DFT results

orthorhombic BaCr2H6 (space group Cmmm)
functional: HSE06 hybrid DFT
computed bandgap energy: 0.72 eV